At the PET-MAD-S 1.6 (machine-learned potential) level, LiAg [P4/mmm] (remark: doubtful: the cell and its end members may not have kept one structure) shows an enthalpy of mixing ΔH_mix with respect to pure Fm-3m lithium and Fm-3m silver of -160.9 meV per atom. At the PET-MAD-S 1.6 (machine-learned potential) level, cubic Li3Ag [Pm-3m] (remark: doubtful: the cell and its end members may not have kept one structure) shows an enthalpy of mixing ΔH_mix with respect to pure Fm-3m lithium and Fm-3m silver of -94.07 meV per atom.